{"compound": "4H-SiC", "space_group": "P63mc", "system": "Co on C's site, 4H polytype, quasi-cubic (k) C site, charge +1, Co relaxed off the site, like an interstitial beside a vacancy, no free-carrier scattering, averaged over directions", "method": "PBEsol (partly with r²SCAN force constants) + T-matrix and Boltzmann transport", "remark": "the same calculation in r2SCAN missed its lab check on dopants that give free carriers; the defect's scattering is probably a little low; from a small supercell, whose images affect the defect strongly; rough, as a distortion around the defect is nearly unstable", "lattice contribution to the thermal conductivity at 300 K with 1 × 10¹⁷ defects per cm³ [W/(m·K)]": 422, "κL at 300 K with 1 × 10¹⁸ defects/cm³ [W/(m·K)]": 400, "phonon thermal conductivity at 300 K and a defect density of 1 × 10¹⁹ cm⁻³ [W/(m·K)]": 292, "lattice contribution to the thermal conductivity at 300 K with 1 × 10²⁰ defects per cm³ [W/(m·K)]": 118}